Q: What does r²SCAN give for TiRhGa intermetallic (P63/mmc, #194)?
A: The density of states within about 0.2 eV of the Fermi level is 0.562 states/eV per atom, the Drude plasma energy (mean over directions) is 4.858 eV, the Drude plasma energy (in the basal plane) is 4.422 eV, the Drude plasma energy (along c) is 5.630 eV, the resistivity times mean free path, ρλ (mean over directions) is 10.63 10⁻¹⁶ Ω m² and the resistivity times mean free path, ρλ (in the basal plane) is 12.84 10⁻¹⁶ Ω m².

Q: What does GGA-PBEsol give for CaYPt4Ga2 intermetallic (P-6m2, #187)?
A: The density of states within about 0.2 eV of the Fermi level is 0.447 states/eV per atom, the shear modulus (Hill average) is 41.93 GPa, the Young's modulus (Hill average) is 111.0 GPa, the elastic constant C11 is 187.4 GPa, the elastic constant C12 is 120.6 GPa and the elastic constant C13 is 62.71 GPa.

Q: What does SCAN+rVV10 give for Zr2TiGa intermetallic (P4/mmm, #123)?
A: The density of states within about 0.2 eV of the Fermi level is 0.810 states/eV per atom and the mean Fermi velocity is 3.009 10⁵ m/s.

Q: What does DFT-LDA give for Zr2Ag3 intermetallic (I4/mmm, #139)?
A: The density of states within about 0.2 eV of the Fermi level is 0.951 states/eV per atom.

Task: estimate the r2SCAN+rVV10 result for TiRhNi2 intermetallic (I4/mmm, #139).
Answer: density of states within about 0.2 eV of the Fermi level 0.626 states/eV per atom, mean Fermi velocity 2.691 10⁵ m/s, spin polarisation near the Fermi level -48.57 % and largest spin moment on one atom 0.513 μB

Task: estimate the DFT-LDA result for YNiSiN (P4/nmm).
Answer: density of states within about 0.2 eV of the Fermi level 0.350 states/eV per atom

Q: What does GGA-PBEsol give for Y2Zn6In intermetallic (P-3m1, #164)?
A: The density of states within about 0.2 eV of the Fermi level is 0.583 states/eV per atom.

Task: estimate the TM result for BaPdZnIn intermetallic (R3m, #160) (on the lattice of BaAuZnIn).
Answer: density of states within about 0.2 eV of the Fermi level 0.603 states/eV per atom and mean Fermi velocity 4.522 10⁵ m/s

Q: What does MS0 give for scandium phosphide (ScP2) (P6/mmm, #191)?
A: The density of states within about 0.2 eV of the Fermi level is 0.418 states/eV per atom and the mean Fermi velocity is 8.881 10⁵ m/s.

Task: estimate the r²SCAN result for Ba3Y intermetallic (P4/mmm, #123).
Answer: density of states within about 0.2 eV of the Fermi level 1.311 states/eV per atom, Drude plasma energy (mean over directions) 2.409 eV, Drude plasma energy (in the basal plane) 2.434 eV, Drude plasma energy (along c) 2.357 eV, resistivity times mean free path, ρλ (mean over directions) 26.75 10⁻¹⁶ Ω m² and resistivity times mean free path, ρλ (in the basal plane) 27.09 10⁻¹⁶ Ω m²

Task: estimate the GGA-PBEsol result for hafnium silicide (HfSi) (Cmcm, #63).
Answer: density of states within about 0.2 eV of the Fermi level 0.251 states/eV per atom, Drude plasma energy (mean over directions) 3.828 eV and resistivity times mean free path, ρλ (mean over directions) 22.78 10⁻¹⁶ Ω m²

Task: estimate the DFT-LDA result for Hf2CN (P4/nmm, #129).
Answer: density of states within about 0.2 eV of the Fermi level 0.196 states/eV per atom